Relaxed structures from a DFT study of the reaction N-Ti(NH2)2(NMe2)* + NH3 → N-Ti(NH2)3* + HNMe2 (co-reactant's ligand exchange; following N-H* + Ti(NMe2)4 → N-Ti(NMe2)3* + HNMe2 and then N-Ti(NMe2)3* + NH3 → N-Ti(NH2)(NMe2)2* + HNMe2 and then N-Ti(NH2)(NMe2)2* + NH3 → N-Ti(NH2)2(NMe2)* + HNMe2; the grafted Ti is bonded to one NH of the surface) on β-Si3N4(0001) with 6.0 NH2 and 6.0 NH per nm²

They can include metastable forms, forms that only their symmetry keeps from distorting, and reference structures, such as a clean host or a free molecule. Many lattices were held, and may come from another functional. Learned potentials proposed many of the starting structures, and made any amorphous part.

A slab (2 C, 57 H, 73 N, 45 Si and 1 Ti atoms), relaxed in r2SCAN+rVV10 with the first 60 atoms held:
178
Lattice="13.1581 0 0 -6.5791 11.3953 0 0 0 27.5" pbc="T T F"
H 10.907 0.976 6
H 6.859 1.361 6
H 1.971 1.461 6
H 4.328 4.775 6
H 0.28 5.159 6
H 8.55 5.26 6
H -2.251 8.573 6
H 6.859 8.958 6
H 1.971 9.058 6
H 4.546 1.866 6.36
H -0.657 2.727 6.36
H 9.268 3.005 6.359
H -2.033 5.664 6.36
H 5.922 6.525 6.36
H 2.69 6.803 6.359
H 4.546 9.463 6.36
H -0.657 10.323 6.36
H -3.89 10.602 6.359
N 8.772 0 7.197
Si 10.487 0.212 7.197
Si 7.731 1.378 7.197
Si 1.52 2.207 7.197
N -0.203 2.392 7.197
N 4.609 2.426 7.197
N 8.752 2.779 7.197
N 2.193 3.798 7.197
Si 3.908 4.011 7.197
Si 1.152 5.177 7.197
Si 8.099 6.006 7.197
N -1.97 6.225 7.197
N 6.376 6.19 7.197
N 2.173 6.577 7.197
N -4.386 7.597 7.197
Si -2.672 7.809 7.197
Si 7.731 8.975 7.197
Si 1.52 9.804 7.197
N -0.203 9.989 7.197
N 4.609 10.023 7.197
N -4.406 10.375 7.197
N 4.386 0 8.649
N 10.985 1.02 8.649
N 1.97 1.372 8.649
N 6.782 1.406 8.649
Si 5.059 1.591 8.649
Si -1.152 2.42 8.649
Si 9.251 3.586 8.649
N -2.193 3.798 8.649
N 4.406 4.818 8.649
N 0.203 5.205 8.649
N 8.549 5.171 8.649
Si -1.52 5.39 8.649
Si 5.427 6.218 8.649
Si 2.672 7.384 8.649
N 4.386 7.597 8.649
N -2.173 8.617 8.649
N 1.97 8.969 8.649
N 6.782 9.003 8.649
Si 5.059 9.188 8.649
Si -1.152 10.017 8.649
Si -3.908 11.183 8.649
Si 10.493 0.2 10.104
Si 7.739 1.388 10.102
Si 1.504 2.209 10.101
N -0.221 2.392 10.095
N 4.617 2.414 10.093
N 8.762 2.79 10.094
N 2.191 3.8 10.133
Si 3.913 3.997 10.1
Si 1.158 5.191 10.103
Si 8.086 6.006 10.102
N -1.963 6.211 10.095
N 6.361 6.19 10.093
N 2.182 6.591 10.094
N -4.386 7.597 10.132
Si -2.665 7.797 10.101
Si 7.738 8.988 10.1
Si 1.506 9.801 10.111
N -0.218 9.988 10.092
N 4.616 10.009 10.095
N -4.4 10.389 10.091
N 2.194 11.392 10.137
Si -3.91 11.201 11.549
N 4.385 0.002 11.635
N 10.994 0.997 11.562
N 1.949 1.376 11.553
N 6.797 1.422 11.553
Si 5.079 1.585 11.552
Si -1.165 2.409 11.557
Si 9.243 3.598 11.559
N 10.963 3.799 11.649
N 4.416 4.798 11.554
N 0.216 5.229 11.56
N 8.528 5.172 11.556
Si -1.506 5.387 11.558
Si 5.417 6.205 11.552
Si 2.67 7.401 11.554
N 4.388 7.594 11.642
N -2.166 8.599 11.552
N 1.941 8.966 11.571
N 6.793 9.021 11.553
Si 5.073 9.181 11.554
Si -1.164 10.008 11.552
N -0.152 2.439 12.932
N 4.559 2.447 12.932
N 8.752 2.718 12.939
N 6.419 6.223 12.937
N -2.023 6.252 12.941
N 2.215 6.5 12.939
N -0.17 10.037 12.934
N 4.543 10.035 12.938
N -4.396 10.322 12.927
Si 10.472 0.222 13.026
Si 7.715 1.359 13.025
Si 1.539 2.209 13.015
Si 3.902 4.017 13.012
Si 1.151 5.158 13.018
Si 8.113 6.008 13.016
Si -2.684 7.829 13.014
Si 7.731 8.964 13.008
Si 1.518 9.793 13.054
N 2.199 3.796 13.182
N 8.77 7.596 13.174
N 2.187 11.39 13.197
H 4.145 1.813 13.617
H 9.505 2.672 13.628
H -0.481 3.127 13.612
H -2.471 5.62 13.609
H 3.011 6.379 13.572
H 6.083 6.91 13.613
H 4.142 9.402 13.629
H -3.632 10.263 13.603
H -0.512 10.722 13.607
H 1.996 7.922 14.243
N 10.959 1.118 14.419
N 6.705 1.293 14.414
N 2.091 1.363 14.418
N 4.344 4.925 14.418
N 0.144 5.105 14.421
N 8.672 5.176 14.424
N -2.266 8.749 14.411
N 6.731 8.916 14.413
H 1.788 0.403 14.518
H 11.94 1.369 14.451
H -0.573 5.817 14.476
N 1.956 8.925 14.471
H 6.067 9.67 14.524
H 6.03 2.023 14.584
H 8.369 4.219 14.551
H 5.327 5.123 14.552
H -1.305 9.02 14.568
H 10.654 0.73 15.305
H 7.085 0.881 15.256
H 1.974 1.878 15.281
H 3.908 4.604 15.273
H 0.648 5.024 15.295
H 8.6 5.706 15.282
H -2.722 8.475 15.27
H 7.22 8.722 15.277
H 2.304 11.379 15.472
H -0.375 7.661 15.891
H 4.988 7.466 16.085
H 4.591 9.185 16.219
Ti 1.76 9.061 16.38
N 2.156 10.977 16.395
N 0.065 8.163 16.655
C 4.527 8.225 16.737
N 3.151 7.905 17.035
H 8.535 0.321 17.057
H 3.498 5.839 17.284
H -0.621 8.292 17.388
H 5.141 8.298 17.654
C 3.021 6.692 17.798
H 1.968 6.446 17.951
N 1.343 9.619 18.63
H 3.513 6.77 18.786
H 0.581 10.269 18.79
H 2.199 10.046 18.969
H 1.173 8.786 19.183

A slab (2 C, 57 H, 73 N, 45 Si and 1 Ti atoms), relaxed in r2SCAN+rVV10 with the first 60 atoms held:
178
Lattice="13.1581 0 0 -6.5791 11.3953 0 0 0 27.5" pbc="T T F"
H 10.907 0.976 6
H 6.859 1.361 6
H 1.971 1.461 6
H 4.328 4.775 6
H 0.28 5.159 6
H 8.55 5.26 6
H -2.251 8.573 6
H 6.859 8.958 6
H 1.971 9.058 6
H 4.546 1.866 6.36
H -0.657 2.727 6.36
H 9.268 3.005 6.359
H -2.033 5.664 6.36
H 5.922 6.525 6.36
H 2.69 6.803 6.359
H 4.546 9.463 6.36
H -0.657 10.323 6.36
H -3.89 10.602 6.359
N 8.772 0 7.197
Si 10.487 0.212 7.197
Si 7.731 1.378 7.197
Si 1.52 2.207 7.197
N -0.203 2.392 7.197
N 4.609 2.426 7.197
N 8.752 2.779 7.197
N 2.193 3.798 7.197
Si 3.908 4.011 7.197
Si 1.152 5.177 7.197
Si 8.099 6.006 7.197
N -1.97 6.225 7.197
N 6.376 6.19 7.197
N 2.173 6.577 7.197
N -4.386 7.597 7.197
Si -2.672 7.809 7.197
Si 7.731 8.975 7.197
Si 1.52 9.804 7.197
N -0.203 9.989 7.197
N 4.609 10.023 7.197
N -4.406 10.375 7.197
N 4.386 0 8.649
N 10.985 1.02 8.649
N 1.97 1.372 8.649
N 6.782 1.406 8.649
Si 5.059 1.591 8.649
Si -1.152 2.42 8.649
Si 9.251 3.586 8.649
N -2.193 3.798 8.649
N 4.406 4.818 8.649
N 0.203 5.205 8.649
N 8.549 5.171 8.649
Si -1.52 5.39 8.649
Si 5.427 6.218 8.649
Si 2.672 7.384 8.649
N 4.386 7.597 8.649
N -2.173 8.617 8.649
N 1.97 8.969 8.649
N 6.782 9.003 8.649
Si 5.059 9.188 8.649
Si -1.152 10.017 8.649
Si -3.908 11.183 8.649
Si 10.492 0.2 10.104
Si 7.74 1.387 10.101
Si 1.504 2.209 10.101
N -0.221 2.392 10.094
N 4.616 2.414 10.09
N 8.763 2.79 10.093
N 2.191 3.8 10.133
Si 3.913 3.997 10.099
Si 1.158 5.192 10.102
Si 8.086 6.006 10.102
N -1.963 6.21 10.095
N 6.361 6.191 10.094
N 2.181 6.593 10.097
N -4.387 7.597 10.131
Si -2.664 7.797 10.1
Si 7.737 8.987 10.099
Si 1.507 9.799 10.117
N -0.217 9.986 10.092
N 4.615 10.007 10.096
N -4.402 10.389 10.09
N 2.194 11.392 10.137
N 6.796 1.423 11.549
Si 5.078 1.581 11.546
Si -3.909 11.201 11.546
N 10.993 0.998 11.56
N 1.949 1.375 11.552
Si -1.165 2.408 11.555
Si 9.244 3.596 11.558
N -2.194 3.799 11.649
N 4.415 4.799 11.553
N 0.216 5.226 11.558
N 8.528 5.17 11.555
Si -1.506 5.387 11.558
Si 5.416 6.206 11.553
Si 2.663 7.403 11.561
N -2.165 8.599 11.55
N 1.939 8.969 11.585
N 6.79 9.019 11.553
Si 5.069 9.182 11.557
Si -1.161 10.007 11.552
N -2.194 11.394 11.63
N 4.384 7.594 11.652
N -0.152 2.434 12.93
N 4.544 2.437 12.92
N 8.752 2.716 12.936
N 6.423 6.228 12.936
N -2.019 6.256 12.941
N 2.2 6.501 12.945
N -0.169 10.038 12.936
N 4.544 10.039 12.941
N -4.396 10.324 12.925
Si 10.471 0.227 13.026
Si 7.711 1.358 13.023
Si 1.538 2.205 13.015
Si 3.899 4.009 13.004
Si 1.145 5.152 13.019
Si 8.118 6.007 13.015
Si -2.683 7.831 13.012
Si 7.734 8.964 13.002
Si 1.519 9.787 13.084
N 2.196 3.794 13.188
N 8.771 7.596 13.171
N 2.186 11.391 13.197
H 4.132 1.802 13.604
H 9.505 2.667 13.624
H -0.487 3.121 13.607
H -2.457 5.623 13.614
H 2.994 6.39 13.579
H 6.098 6.923 13.608
H 4.127 9.413 13.63
H -3.629 10.261 13.597
H -0.512 10.73 13.604
H 1.848 7.95 14.337
N 10.956 1.124 14.418
N 6.687 1.307 14.398
N 2.092 1.365 14.421
N 4.383 4.896 14.411
N 0.128 5.084 14.412
N 8.677 5.172 14.419
N -2.275 8.761 14.401
N 6.741 8.927 14.416
H 1.79 0.406 14.531
H 11.937 1.368 14.462
H 6.008 2.038 14.542
H 8.378 4.215 14.548
H 5.375 5.098 14.47
H -0.566 5.811 14.522
N 1.926 8.956 14.535
H -1.328 9.08 14.547
H 6.087 9.696 14.504
H 4.32 7.662 15.165
H 10.625 0.754 15.303
H 7.038 0.9 15.255
H 1.99 1.886 15.282
H 4.05 4.477 15.271
H 0.587 4.867 15.286
H 8.625 5.701 15.28
H -2.732 8.514 15.267
H 7.263 8.792 15.273
H 8.817 0.069 15.368
H 2.449 6.083 15.948
H -0.496 7.882 15.91
C 4.481 7.903 16.214
H 4.807 8.941 16.288
N 2.108 11.115 16.315
Ti 1.663 9.248 16.492
H 5.267 7.243 16.605
N -0.039 8.372 16.669
H 8.472 0.469 16.96
C 2.732 6.366 16.963
N 3.226 7.749 16.954
H 3.508 5.674 17.317
H -0.703 8.552 17.411
H 1.855 6.305 17.608
H 3.345 8.058 17.917
N 1.642 9.557 18.471
H 2.091 10.322 18.961
H 1.073 9.049 19.14

A slab (2 C, 57 H, 73 N, 45 Si and 1 Ti atoms), relaxed in r2SCAN+rVV10 with the first 60 atoms held:
178
Lattice="13.1581 0 0 -6.5791 11.3953 0 0 0 27.5" pbc="T T F"
H 10.907 0.976 6
H 6.859 1.361 6
H 1.971 1.461 6
H 4.328 4.775 6
H 0.28 5.159 6
H 8.55 5.26 6
H -2.251 8.573 6
H 6.859 8.958 6
H 1.971 9.058 6
H 4.546 1.866 6.36
H -0.657 2.727 6.36
H 9.269 3.005 6.359
H -2.033 5.664 6.36
H 5.922 6.525 6.36
H 2.689 6.803 6.359
H 4.546 9.463 6.36
H -0.657 10.323 6.36
H -3.89 10.602 6.359
N 8.772 0 7.197
Si 10.487 0.212 7.197
Si 7.731 1.379 7.197
Si 1.52 2.207 7.197
N -0.203 2.392 7.197
N 4.609 2.426 7.197
N 8.752 2.779 7.197
N 2.193 3.798 7.197
Si 3.908 4.011 7.197
Si 1.152 5.177 7.197
Si 8.099 6.006 7.197
N -1.97 6.225 7.197
N 6.376 6.191 7.197
N 2.173 6.577 7.197
N -4.386 7.597 7.197
Si -2.672 7.809 7.197
Si 7.731 8.975 7.197
Si 1.52 9.804 7.197
N -0.203 9.989 7.197
N 4.609 10.023 7.197
N -4.406 10.375 7.197
N 4.386 0 8.649
N 10.985 1.02 8.649
N 1.97 1.372 8.649
N 6.783 1.406 8.649
Si 5.059 1.591 8.649
Si -1.152 2.42 8.649
Si 9.251 3.586 8.649
N -2.193 3.799 8.649
N 4.406 4.818 8.649
N 0.203 5.205 8.649
N 8.549 5.171 8.649
Si -1.52 5.389 8.649
Si 5.427 6.218 8.649
Si 2.672 7.384 8.649
N 4.386 7.597 8.649
N -2.173 8.617 8.649
N 1.97 8.969 8.649
N 6.782 9.003 8.649
Si 5.059 9.188 8.649
Si -1.152 10.017 8.649
Si -3.908 11.183 8.649
N 8.773 -0.001 10.127
Si 10.493 0.2 10.103
Si 7.74 1.389 10.102
Si 1.505 2.207 10.101
N -0.218 2.392 10.094
N 4.619 2.413 10.096
N 8.76 2.793 10.095
N 2.195 3.797 10.133
Si 3.915 3.997 10.101
Si 1.16 5.187 10.099
Si 8.087 6.005 10.103
N -1.963 6.212 10.094
N 6.361 6.191 10.096
N 2.183 6.587 10.09
N -4.386 7.597 10.136
Si -2.664 7.799 10.103
Si 7.738 8.987 10.1
Si 1.506 9.804 10.103
N -0.219 9.989 10.092
N 4.619 10.009 10.095
N -4.399 10.388 10.093
Si 2.664 7.402 11.547
N 4.39 0.002 11.641
N 10.996 0.998 11.556
N 1.951 1.373 11.555
N 6.799 1.422 11.557
Si 5.082 1.587 11.556
Si -1.164 2.406 11.555
Si 9.246 3.598 11.56
N -2.193 3.797 11.645
N 4.417 4.798 11.558
N 0.213 5.214 11.55
N 8.528 5.173 11.56
Si -1.507 5.383 11.553
Si 5.417 6.207 11.555
N -2.166 8.6 11.558
N 1.946 8.968 11.552
N 6.794 9.018 11.558
Si 5.071 9.184 11.556
Si -1.158 10.007 11.555
Si -3.905 11.2 11.55
N 4.386 7.595 11.651
N -0.157 2.424 12.935
N 4.567 2.447 12.943
N 8.763 2.717 12.94
N -2.019 6.249 12.935
N 6.424 6.228 12.94
N 2.192 6.489 12.915
N -0.157 10.026 12.933
N 4.556 10.04 12.941
N -4.387 10.321 12.933
Si 10.477 0.228 13.024
Si 7.732 1.352 13.02
Si 1.535 2.2 13.018
Si 3.896 4.015 13.011
Si 1.141 5.144 13.009
Si 8.122 6.009 13.024
Si -2.672 7.826 13.025
Si 7.736 8.966 13.008
Si 1.537 9.796 13.037
N 2.195 3.788 13.181
N -4.384 7.601 13.191
N 2.197 11.385 13.165
H 4.144 1.812 13.622
H 9.523 2.655 13.621
H -0.497 3.098 13.622
H -2.433 5.616 13.621
H 2.956 6.429 13.586
H 6.08 6.897 13.627
H 4.106 9.413 13.61
H -3.619 10.263 13.605
H -0.502 10.693 13.623
H 1.719 7.924 14.253
N 10.913 1.115 14.435
N 6.744 1.298 14.439
N 2.098 1.369 14.425
N 4.348 4.914 14.438
N 0.145 5.09 14.416
N 8.678 5.174 14.426
N -2.23 8.721 14.434
N 2 8.899 14.415
N 6.737 8.983 14.441
H 1.803 0.408 14.54
H 11.893 1.347 14.53
H 5.348 5.071 14.524
H -0.521 5.841 14.54
H 6.143 9.809 14.477
H 6.081 2.053 14.554
H 8.401 4.21 14.55
H -1.251 8.929 14.589
H 10.569 0.643 15.272
H 7.288 1.154 15.284
H 1.998 1.892 15.285
H 3.993 4.467 15.277
H 0.648 4.908 15.275
H 8.635 5.697 15.29
H -2.67 8.402 15.288
H 7.318 8.938 15.274
H 4.983 8.257 15.446
H 3.963 7.002 15.576
H 0.101 10.717 15.942
N 4.229 7.878 16.029
Ti 2.234 9.16 16.314
H -0.06 7.402 16.563
N 0.626 10.185 16.626
H 4.658 7.61 16.911
N 3.518 10.492 16.921
H 4.515 10.353 17.035
H 0.594 5.966 17.382
C 0.496 7.064 17.442
H 3.239 11.349 17.38
N 1.783 7.712 17.513
H 0.156 10.24 17.523
H -0.121 7.28 18.333
H 2.865 6.184 18.518
C 2.562 7.242 18.631
H 3.463 7.848 18.761
H 1.994 7.307 19.574

A slab (2 C, 57 H, 73 N, 45 Si and 1 Ti atoms), relaxed in r2SCAN+rVV10 with the first 60 atoms held:
178
Lattice="13.1581 0 0 -6.5791 11.3953 0 0 0 27.5" pbc="T T F"
H 10.907 0.976 6
H 6.859 1.361 6
H 1.971 1.461 6
H 4.328 4.775 6
H 0.28 5.159 6
H 8.55 5.26 6
H -2.251 8.573 6
H 6.859 8.958 6
H 1.971 9.058 6
H 4.546 1.866 6.36
H -0.657 2.727 6.36
H 9.269 3.005 6.359
H -2.033 5.664 6.36
H 5.922 6.525 6.36
H 2.689 6.803 6.359
H 4.546 9.463 6.36
H -0.657 10.323 6.36
H -3.89 10.602 6.359
N 8.772 0 7.197
Si 10.487 0.212 7.197
Si 7.731 1.379 7.197
Si 1.52 2.207 7.197
N -0.203 2.392 7.197
N 4.609 2.426 7.197
N 8.752 2.779 7.197
N 2.193 3.798 7.197
Si 3.908 4.011 7.197
Si 1.152 5.177 7.197
Si 8.099 6.006 7.197
N -1.97 6.225 7.197
N 6.376 6.191 7.197
N 2.173 6.577 7.197
N -4.386 7.597 7.197
Si -2.672 7.809 7.197
Si 7.731 8.975 7.197
Si 1.52 9.804 7.197
N -0.203 9.989 7.197
N 4.609 10.023 7.197
N -4.406 10.375 7.197
N 4.386 0 8.649
N 10.985 1.02 8.649
N 1.97 1.372 8.649
N 6.783 1.406 8.649
Si 5.059 1.591 8.649
Si -1.152 2.42 8.649
Si 9.251 3.586 8.649
N -2.193 3.799 8.649
N 4.406 4.818 8.649
N 0.203 5.205 8.649
N 8.549 5.171 8.649
Si -1.52 5.389 8.649
Si 5.427 6.218 8.649
Si 2.672 7.384 8.649
N 4.386 7.597 8.649
N -2.173 8.617 8.649
N 1.97 8.969 8.649
N 6.782 9.003 8.649
Si 5.059 9.188 8.649
Si -1.152 10.017 8.649
Si -3.908 11.183 8.649
Si 10.492 0.2 10.102
Si 7.74 1.389 10.102
Si 1.505 2.207 10.101
N -0.218 2.393 10.093
N 4.62 2.414 10.096
N 8.76 2.793 10.095
N 2.194 3.798 10.134
Si 3.915 3.997 10.1
Si 1.159 5.188 10.099
Si 8.087 6.004 10.104
N -1.963 6.212 10.093
N 6.36 6.191 10.095
N 2.184 6.587 10.091
N -4.387 7.596 10.135
Si -2.664 7.798 10.102
Si 7.738 8.987 10.101
Si 1.506 9.804 10.104
N -0.219 9.988 10.092
N 4.618 10.008 10.095
N -4.4 10.389 10.094
N 2.194 11.394 10.125
Si 2.662 7.402 11.55
N 4.39 0.004 11.639
N 10.996 0.999 11.554
N 1.952 1.375 11.555
N 6.801 1.422 11.556
Si 5.086 1.588 11.556
Si -1.164 2.407 11.554
Si 9.244 3.596 11.562
N 10.964 3.797 11.645
N 4.414 4.801 11.558
N 0.213 5.218 11.55
N 8.526 5.173 11.561
Si -1.508 5.383 11.553
Si 5.416 6.208 11.554
N -2.17 8.602 11.557
N 1.943 8.967 11.557
N 6.793 9.018 11.558
Si 5.07 9.184 11.556
Si -1.161 10.008 11.554
Si -3.904 11.202 11.55
N 4.384 7.595 11.655
N -0.154 2.429 12.931
N 4.572 2.45 12.941
N 8.757 2.719 12.943
N -2.026 6.249 12.931
N 6.422 6.228 12.94
N 2.187 6.496 12.925
N -0.163 10.026 12.933
N 4.558 10.043 12.938
N -4.387 10.323 12.933
Si 10.476 0.23 13.023
Si 7.728 1.353 13.026
Si 1.536 2.203 13.019
Si 3.896 4.014 13.009
Si 1.137 5.145 13.011
Si 8.12 6.009 13.024
Si -2.679 7.825 13.02
Si 7.734 8.97 13.009
Si 1.531 9.803 13.037
N 2.196 3.792 13.185
N -4.389 7.602 13.191
N 2.197 11.385 13.155
H 4.171 1.815 13.631
H 9.512 2.659 13.63
H -0.496 3.105 13.616
H -2.434 5.615 13.619
H 2.961 6.421 13.583
H 6.081 6.902 13.624
H 4.145 9.417 13.628
H -3.624 10.268 13.61
H -0.499 10.708 13.616
H 1.719 7.927 14.279
N 10.924 1.114 14.432
N 6.75 1.263 14.438
N 2.096 1.373 14.428
N 4.365 4.905 14.44
N 0.129 5.083 14.408
N 8.672 5.176 14.428
N -2.224 8.715 14.432
N 1.953 8.914 14.442
N 6.742 8.991 14.449
H 1.798 0.414 14.545
H 11.907 1.351 14.49
H 5.37 5.045 14.503
H -0.525 5.842 14.547
H -1.235 8.909 14.539
H 6.163 9.827 14.505
H 8.4 4.21 14.554
H 6.116 2.02 14.65
H 10.645 0.597 15.267
H 7.242 0.914 15.256
H 1.988 1.899 15.286
H 4.036 4.427 15.275
H 0.612 4.857 15.267
H 8.629 5.7 15.292
H -2.611 8.342 15.291
H 7.335 8.932 15.272
H 4.112 6.917 15.449
H 5.035 8.253 15.454
N 4.261 7.798 15.95
H 2.31 6.108 16.184
Ti 2.391 9.163 16.289
H 0.169 10.556 16.33
N 1.09 10.528 16.754
H 4.615 7.538 16.868
N 3.825 10.384 16.888
C 1.982 6.309 17.207
H 4.736 10.095 17.228
H 3.599 11.272 17.322
H 1.047 5.743 17.363
N 1.768 7.718 17.432
H 1.086 11.103 17.589
H 2.728 5.872 17.898
H 0.125 7.433 18.731
C 1.111 7.929 18.705
H 0.956 8.992 18.887
H 1.701 7.518 19.541

A slab (2 C, 57 H, 73 N, 45 Si and 1 Ti atoms), relaxed in r2SCAN+rVV10 with the first 60 atoms held:
178
Lattice="13.1581 0 0 -6.5791 11.3953 0 0 0 27.5" pbc="T T F"
H 10.907 0.976 6
H 6.859 1.361 6
H 1.971 1.461 6
H 4.328 4.775 6
H 0.28 5.159 6
H 8.55 5.26 6
H -2.251 8.573 6
H 6.859 8.958 6
H 1.971 9.058 6
H 4.546 1.866 6.36
H -0.657 2.727 6.36
H 9.269 3.005 6.359
H -2.033 5.664 6.36
H 5.922 6.525 6.36
H 2.689 6.803 6.359
H 4.546 9.463 6.36
H -0.657 10.323 6.36
H -3.89 10.602 6.359
N 8.772 0 7.197
Si 10.487 0.212 7.197
Si 7.731 1.379 7.197
Si 1.52 2.207 7.197
N -0.203 2.392 7.197
N 4.609 2.426 7.197
N 8.752 2.779 7.197
N 2.193 3.798 7.197
Si 3.908 4.011 7.197
Si 1.152 5.177 7.197
Si 8.099 6.006 7.197
N -1.97 6.225 7.197
N 6.376 6.191 7.197
N 2.173 6.577 7.197
N -4.386 7.597 7.197
Si -2.672 7.809 7.197
Si 7.731 8.975 7.197
Si 1.52 9.804 7.197
N -0.203 9.989 7.197
N 4.609 10.023 7.197
N -4.406 10.375 7.197
N 4.386 0 8.649
N 10.985 1.02 8.649
N 1.97 1.372 8.649
N 6.783 1.406 8.649
Si 5.059 1.591 8.649
Si -1.152 2.42 8.649
Si 9.251 3.586 8.649
N -2.193 3.799 8.649
N 4.406 4.818 8.649
N 0.203 5.205 8.649
N 8.549 5.171 8.649
Si -1.52 5.389 8.649
Si 5.427 6.218 8.649
Si 2.672 7.384 8.649
N 4.386 7.597 8.649
N -2.173 8.617 8.649
N 1.97 8.969 8.649
N 6.782 9.003 8.649
Si 5.059 9.188 8.649
Si -1.152 10.017 8.649
Si -3.908 11.183 8.649
Si 10.492 0.2 10.1
Si 7.739 1.389 10.103
Si 1.505 2.207 10.102
N -0.218 2.394 10.093
N 4.618 2.412 10.096
N 8.758 2.793 10.095
N 2.194 3.798 10.135
Si 3.915 3.997 10.1
Si 1.158 5.188 10.101
Si 8.086 6.006 10.103
N -1.964 6.211 10.093
N 6.361 6.192 10.095
N 2.183 6.588 10.09
N -4.387 7.597 10.136
Si -2.665 7.798 10.102
Si 7.738 8.988 10.101
Si 1.506 9.803 10.104
N -0.219 9.987 10.093
N 4.618 10.009 10.094
N -4.399 10.389 10.095
N 2.194 11.394 10.127
Si 2.666 7.404 11.546
N 4.39 0 11.644
N 10.996 1 11.55
N 1.951 1.373 11.556
N 6.8 1.421 11.557
Si 5.084 1.584 11.557
Si -1.165 2.409 11.554
Si 9.239 3.598 11.561
N 10.959 3.796 11.645
N 4.416 4.8 11.556
N 0.211 5.219 11.554
N 8.524 5.175 11.56
Si -1.51 5.382 11.553
Si 5.417 6.208 11.553
N 4.387 7.597 11.65
N -2.169 8.599 11.557
N 1.948 8.97 11.555
N 6.793 9.021 11.559
Si 5.071 9.186 11.555
Si -1.158 10.004 11.556
Si -3.905 11.199 11.554
N -0.154 2.433 12.931
N 4.568 2.448 12.939
N 8.742 2.729 12.945
N -2.032 6.244 12.931
N 6.418 6.225 12.942
N 2.202 6.491 12.918
N -0.155 10.021 12.935
N 4.554 10.046 12.938
N -4.39 10.32 12.939
Si 10.474 0.232 13.014
Si 7.722 1.357 13.031
Si 1.536 2.205 13.018
Si 3.896 4.013 13.006
Si 1.14 5.15 13.015
Si 8.115 6.007 13.025
Si -2.685 7.82 13.017
Si 7.728 8.966 13.014
Si 1.541 9.805 13.038
N 8.776 0 13.164
N 2.196 3.793 13.18
N 8.765 7.6 13.192
H 4.157 1.813 13.625
H 9.5 2.678 13.628
H -0.495 3.103 13.623
H -2.442 5.61 13.618
H 2.979 6.404 13.571
H 6.079 6.903 13.624
H 4.107 9.422 13.61
H -3.626 10.266 13.615
H -0.501 10.702 13.612
H 1.848 7.927 14.224
N 10.935 1.139 14.402
N 6.744 1.26 14.438
N 2.094 1.374 14.428
N 4.359 4.898 14.441
N 0.144 5.114 14.424
N 8.668 5.177 14.432
N -2.211 8.709 14.425
N 2.02 8.922 14.42
N 6.722 8.962 14.441
H 1.796 0.414 14.542
H 11.916 1.353 14.513
H 5.362 5.046 14.511
H -0.52 5.876 14.497
H -1.211 8.858 14.503
H 6.123 9.782 14.5
H 8.381 4.217 14.568
H 6.068 1.97 14.669
H 7.096 0.746 15.237
H 10.526 0.809 15.266
H 1.976 1.9 15.286
H 4.026 4.412 15.269
H 0.683 5.059 15.282
H 8.632 5.71 15.29
H -2.578 8.322 15.287
H 7.289 8.886 15.28
H 3.982 6.844 15.495
H 4.852 8.213 15.512
N 4.133 7.704 16.031
H -0.3 10.005 16.075
Ti 2.156 8.973 16.344
H 9.022 0.58 16.618
N 0.533 9.992 16.652
H 4.573 7.418 16.902
N 1.641 7.31 17.196
H 2.204 6.479 17.319
C 9.667 0.235 17.43
H 10.634 0.762 17.358
N 3.248 10.197 17.389
H 0.327 10.454 17.531
H 0.737 7.177 17.628
H 5.161 10.047 18.301
H 9.205 0.563 18.379
C 4.109 9.749 18.461
H 4.073 8.663 18.572
H 3.8 10.178 19.429
